Computed values

r2SCAN+rVV10 gives P4/mmm TiAl(110) on P-3m1 BaMg2Sb2(0001) a shortest distance across of 2.66 Å and an interface dipole of 0.784 eV.